Simulation summary

Formula  Space group  Case  Theory  Remark  Isotropic ⁵³Cr hyperfine coupling a [MHz]  Axial ⁵³Cr hyperfine coupling b (A∥ = a + 2b) [MHz]
diamond cubic Si  -  chromium–aluminum defect pair (Cr_i–Al_Si), charge 0, spin 5/2, about C3v symmetry, nucleus: Cr with 9 Si at 2.50 to 2.77 Å and 1 Al at 2.51 Å, part of the defect and with the most spin  r²SCAN on HSE06 geometries  transition-metal guests' couplings missed their lab check; the orbital term is left out, and may be large; in a test radical the isotropic part was over 25% off the all-electron value  7.63  0.05
alpha-Al2O3  R-3c  Cr on Al's site, charge 0, spin 3/2, about C3 symmetry, nucleus: Cr with 6 O at 1.94 to 1.99 Å, part of the defect and with the most spin  PBEsol on HSE06 geometries  transition-metal guests' couplings missed their lab check; the orbital term is left out, and may be large  27.6  -0.25
4H-SiC  -  chromium-for-silicon substitution (CrSi), 4H polytype, charge -1, spin 3/2, on the quasi-cubic site of Si, about Cs symmetry, nucleus: Cr with 4 C at 2.00 to 2.03 Å, part of the defect and with the most spin  DD-PBE0 on HSE06 geometries  transition-metal guests' couplings missed their lab check; the orbital term is left out, and may be large  15.5  -4.41
beta-Si3N4  -  chromium-for-silicon substitution (CrSi), charge 0, spin 1, about Cs symmetry, nucleus: Cr with 4 N at 1.79 to 1.84 Å, part of the defect and with the most spin  DD-PBE0 on HSE06 geometries  transition-metal guests' couplings missed their lab check; the orbital term is left out, and may be large  20.5  4.96
monoclinic Ga2O3  -  chromium-for-gallium substitution (CrGa), charge +1, spin 1, on the Ga site with 6 O at a mean 2.00 Å, about Cs symmetry, nucleus: Cr with 6 O at 1.85 to 2.02 Å, part of the defect and with the most spin  PBEsol on HSE06 geometries  transition-metal guests' couplings missed their lab check; the orbital term is left out, and may be large  27.4  -8.84